Task: estimate the r2SCAN result for Zr substituting for Hf in Hf2WCr3 (R-3m) (6.25% Zr).
Answer: N(E) within ~0.4 eV of E$_F$ 0.611 states/eV per atom

Task: estimate the MS-PBEl result for Cd substituting for Zn in W2Ir3Zn (P4/mmm) (1 in 4).
Answer: N(E) within ~0.4 eV of E$_F$ 0.487 states/eV per atom

Q: What does HSEsol give for Bi substituting for Al in NiAs-type AlAs (P63/mmc) (4.17% Bi)?
A: The N(E) within ~0.4 eV of E$_F$ is 0.144 states/eV per atom.

Task: estimate the r2SCAN result for a neutral Al-on-Mg antisite (Al$_{Mg}$) (10-fold site) in Al$_4$BaMg$_8$ (I4/mmm, tetragonal) (52-atom cell).
Answer: N(E) within ~0.4 eV of E$_F$ 0.367 states/eV per atom

Q: What does PBEsol give for a neutral Se vacancy in a sheet of Ta2MoS5Se (36-atom cell)?
A: The N(E) within ~0.4 eV of E$_F$ is 0.463 states/eV per atom.

Task: estimate the HSE06 result for Zn on the Ni site (Zn$_{Ni}$) (4-fold site) in Ge$_4$Ni$_3$PtSr$_2$ (C222, orthorhombic) (1 in 9).
Answer: N(E) within ~0.4 eV of E$_F$ 0.383 states/eV per atom

Q: What does SOGGA give for CaLa2Ni4Ga2 (C2/m)?
A: The N(E) within ~0.4 eV of E$_F$ is 0.676 states/eV per atom.

Q: What does HSE06 give for Br on the B site (Br$_{B}$) in BW (C2/c, monoclinic) (1 in 14)?
A: The N(E) within ~0.4 eV of E$_F$ is 0.282 states/eV per atom.

Task: estimate the HISS result for Mn substituting for Co (site 3 of 3) in Fe6Co5Pd (P-3m1) (1 in 15) (remark: doubtful: the cells may be in different spin or electronic states, so their differences needn't come from the stated change).
Answer: N(E) within ~0.4 eV of E$_F$ 0.248 states/eV per atom, near-E$_F$ spin polarization -17.04 %, cell spin magnetic moment 90.12 μB and largest on-site spin moment 3.566 μB

Task: estimate the PBEsol result for AgS$_2$SbSe (Cm, monoclinic).
Answer: N(E) within ~0.4 eV of E$_F$ 0.407 states/eV per atom and formation energy referenced to the C2/m phases of AgSbSe$_3$ and AgSbS$_3$ 6.586 meV/atom

Q: What does MS1 give for AlMn$_3$Nb$_2$ (P6$_3$/mmc, hexagonal)?
A: The N(E) within ~0.4 eV of E$_F$ is 0.871 states/eV per atom, the near-E$_F$ spin polarization is 21.41 % and the largest on-site spin moment is 1.328 μB.

Q: What does PBEsol give for Bi substituting for Ge in TaGe2 (P3212) (1 in 18)?
A: The N(E) within ~0.4 eV of E$_F$ is 0.330 states/eV per atom.